{"formula": "Pd4AuSnAs2 (palladium gold tin arsenide)", "sg": "Immm", "xc": "PBEsol", "remark": "doubtful: the cell and its end members may not have kept one structure", "ΔH_mix relative to Au5SnAs2 (Immm) and Pd5SnAs2 (Immm) [meV atom⁻¹]": -0.378}